Calculated properties

According to r²SCAN-D4//ωB97X-D3(BJ), the gas-phase dissociative ionization e⁻ + Pt(CO)3(SMe2) → Pt(CO)3 + Me2S⁺ + 2 e⁻ (remark: not checked against measurements) has a thermochemical threshold energy at 0 K of 8.97 eV.
At the PBE0-D3(BJ)//ωB97X-D3(BJ) level, the gas-phase dissociative electron attachment e⁻ + La(OEt)3 → La(OEt)2⁻ + OEt (remark: not checked against measurements; a structure keeps a stray imaginary mode) shows a thermochemical threshold energy at 0 K of 3.81 eV.
At the CCSD(T)//ωB97X-D3(BJ) level, the gas-phase dissociative electron attachment e⁻ + Nb(NtBu)F → Nb(NtBu)⁻ + F (remark: not checked against measurements; some of this molecule's thresholds have a large triples correction; spin-contaminated) shows a thermochemical threshold energy at 0 K of 4.96 eV.
At the B2GP-PLYP-D3(BJ)//ωB97X-D3(BJ) level, the gas-phase dissociative electron attachment e⁻ + NbO(OH)(OiPr)2 → NbO(OiPr)2⁻ + OH (remark: not checked against measurements) shows a thermochemical threshold energy at 0 K of 4.32 eV.
At the r²SCAN-D4//ωB97X-D3(BJ) level, gas-phase DEA to SeH(hmds) forming SeH + hmds⁻ (hmds: bis(trimethylsilyl)amido) (remark: not checked against measurements) shows a thermochemical threshold energy at 0 K of -0.11 eV.
At the ωB97M-V//ωB97X-D3(BJ) level, the gas-phase ion-pair formation e⁻ + YCp2(SiH3) → YCp(SiH3)⁺ + Cp⁻ + e⁻ (remark: not checked against measurements) shows a thermochemical threshold energy at 0 K of 8.48 eV.
According to CCSD(T)//ωB97X-D3(BJ), the gas-phase ion-pair formation e⁻ + SiPhF3 → SiPhF2⁺ + F⁻ + e⁻ (remark: not checked against measurements) has a thermochemical threshold energy at 0 K of 10.80 eV.
At the r²SCAN-D4//ωB97X-D3(BJ) level, the gas-phase dissociative ionization e⁻ + YCp2Br → YCp2 + Br⁺ + 2 e⁻ (remark: not checked against measurements) shows a thermochemical threshold energy at 0 K of 16.73 eV.
At the ωB97M-V//ωB97X-D3(BJ) level, the gas-phase dissociative ionization e⁻ + AsMe2(NEt2) → AsMe2⁺ + NEt2 + 2 e⁻ (remark: not checked against measurements) shows a thermochemical threshold energy at 0 K of 10.12 eV.
At the B2GP-PLYP-D3(BJ)//ωB97X-D3(BJ) level, the gas-phase dissociative ionization e⁻ + Co(NH2)(iPr-amd) → Co(iPr-amd) + NH2⁺ + 2 e⁻ (iPr-amd: N,N'-diisopropylacetamidinato) (remark: not checked against measurements; spin-contaminated; an electronic state is unsure) shows a thermochemical threshold energy at 0 K of 15.10 eV.
According to PBE0-D3(BJ)//ωB97X-D3(BJ), the gas-phase dissociative electron attachment e⁻ + TaF5(NCMe) → TaF4(NCMe)⁻ (rearranged) + F (NCMe: acetonitrile) (remark: not checked against measurements) has a thermochemical threshold energy at 0 K of 3.11 eV.
At the CCSD(T)//ωB97X-D3(BJ) level, the gas-phase dissociative ionization e⁻ + TaCl2(NMe2) → TaCl2 + NMe2⁺ (rearranged) + 2 e⁻ (remark: not checked against measurements; a ground state's spin is unsure) shows a thermochemical threshold energy at 0 K of 9.83 eV.
According to ωB97M-V//ωB97X-D3(BJ), the gas-phase dissociative ionization e⁻ + CoCp(py) → Co(py) + Cp⁺ + 2 e⁻ (py: pyridine) (remark: not checked against measurements) has a thermochemical threshold energy at 0 K of 11.86 eV.
At the r²SCAN-D4//ωB97X-D3(BJ) level, the gas-phase dissociative electron attachment e⁻ + LaH(tBu)2 → La(tBu)2 + H⁻ (remark: not checked against measurements) shows a thermochemical threshold energy at 0 K of 2.10 eV.
According to ωB97M-V//ωB97X-D3(BJ), the gas-phase ion-pair formation e⁻ + TiCl3(dmae) → TiCl3⁻ + dmae⁺ (rearranged) + e⁻ (dmae: 2-dimethylaminoethoxo) (remark: not checked against measurements; far from the other functionals) has a thermochemical threshold energy at 0 K of 6.74 eV.
According to B2GP-PLYP-D3(BJ)//ωB97X-D3(BJ), the gas-phase dissociative electron attachment e⁻ + NbCl4(NHtBu) → NbCl3(NHtBu)⁻ + Cl (remark: not checked against measurements) has a thermochemical threshold energy at 0 K of 1.47 eV.
At the B2GP-PLYP-D3(BJ)//ωB97X-D3(BJ) level, the gas-phase dissociative ionization e⁻ + Cu(nacnac)(C2H4) → Cu(C2H4)⁺ + nacnac + 2 e⁻ (nacnac: N,N'-dimethyl-2,4-pentanediiminato) (remark: not checked against measurements; spin-contaminated) shows a thermochemical threshold energy at 0 K of 10.98 eV.
According to CCSD(T)//ωB97X-D3(BJ), the gas-phase dipolar dissociation e⁻ + Ti(GeH3)Cl3 → TiCl3⁻ + GeH3⁺ + e⁻ (remark: not checked against measurements; a large triples correction) has a thermochemical threshold energy at 0 K of 7.80 eV.
At the ωB97M-V//ωB97X-D3(BJ) level, the gas-phase ion-pair formation e⁻ + Ga(NH2)(NHtBu)2 → Ga(NHtBu)2⁺ + NH2⁻ + e⁻ (remark: not checked against measurements) shows a thermochemical threshold energy at 0 K of 8.90 eV.
At the ωB97M-V//ωB97X-D3(BJ) level, the gas-phase dissociative electron attachment e⁻ + Hf(NHtBu)(OMe)3 → Hf(OMe)3⁻ + NHtBu (remark: not checked against measurements) shows a thermochemical threshold energy at 0 K of 4.02 eV.
According to B2GP-PLYP-D3(BJ)//ωB97X-D3(BJ), the gas-phase dissociative ionization e⁻ + AsMe2(NEtMe) → AsMe(NEtMe)⁺ + CH3 + 2 e⁻ (remark: not checked against measurements) has a thermochemical threshold energy at 0 K of 8.71 eV.
At the CCSD(T)//ωB97X-D3(BJ) level, the gas-phase dissociative ionization e⁻ + Ge(vinyl)3 → Ge(vinyl)2⁺ + C2H3 + 2 e⁻ (remark: not checked against measurements) shows a thermochemical threshold energy at 0 K of 10.29 eV.
At the ωB97M-V//ωB97X-D3(BJ) level, the gas-phase dissociative ionization e⁻ + Cu(Me-amd)2 → Cu(Me-amd)⁺ + Me-amd + 2 e⁻ (Me-amd: N,N'-dimethylacetamidinato) (remark: not checked against measurements) shows a thermochemical threshold energy at 0 K of 9.60 eV.
According to r²SCAN-D4//ωB97X-D3(BJ), the gas-phase dissociative ionization e⁻ + CoCp(thf) → Co(thf) + Cp⁺ + 2 e⁻ (thf: tetrahydrofuran) (remark: not checked against measurements) has a thermochemical threshold energy at 0 K of 11.64 eV.